Simulation summary

Within DFT-r2SCAN, perovskite SrRhO3(121) surface [Pnma, No. 62] is found to have a surface energy of 1.27 J m-2.

Within DFT-PBEsol, TiSnF6(110) surface [C2, No. 5] is found to have a surface energy of 0.17 J m-2.

Within r2SCAN+rVV10, the (01-12) surface of AgBiTi2O6 [R3] is found to have a surface energy of 1.16 J m-2.

The (120) surface of YAlSeS2 [Pnma] was studied in r2SCAN+rVV10, where its surface energy equals 0.79 J m-2.

Within r2SCAN+rVV10, KAl3SnP4(11-21) surface [P3m1, No. 156] (remark: may be polar) is found to have a surface energy of 0.90 J m-2.

Within r2SCAN+rVV10, the (210) surface of VRhGe [F-43m] is found to have a surface energy of 2.33 J m-2.

LiMg2AuAs2(112) surface [I-42d, No. 122] was studied in DFT-r2SCAN, where its surface energy equals 0.48 J m-2.

CaCu2Ga8(102) surface [I4/mmm, No. 139] was studied in DFT-r2SCAN, where its surface energy equals 0.90 J m-2.

Within DFT-r2SCAN, ThB12(311) surface [Fm-3m, No. 225] is found to have a surface energy of 2.82 J m-2.

Y3RuSe2(150) surface [Immm, No. 71] was studied in DFT-r2SCAN, where its surface energy equals 0.69 J m-2.

Within r2SCAN+rVV10, Ga2Te5(001) surface [P2_1/c, No. 14] is found to have a surface energy of 0.19 J m-2.

GeBr2(101) surface [P4_2/mnm, No. 136] was studied in DFT-r2SCAN (remark: perhaps lowered by a distortion), where its surface energy equals 0.05 J m-2.